Simulation summary

With DD-PBE0 on HSE06 geometries, we obtain for a Cl dopant on a C site paired with a B dopant on a C site in 4H-silicon carbide [P6_3mc] (4H polytype, charge +1, spin 1/2, on the hexagonal site of C and the quasi-cubic site of C, about Cs symmetry, nucleus: Si with 4 C at 1.88 to 1.91 Å and 1 Si at 2.61 Å, 2.61 Å from the atom with the most spin) (remark: rough, as it's sensitive to the k-mesh; the isotropic part lacks core polarization) a Fermi-contact hyperfine coupling a for silicon-29 of -13.9 MHz and an anisotropic ²⁹Si hyperfine constant b (A∥ = a + 2b) of -1.14 MHz.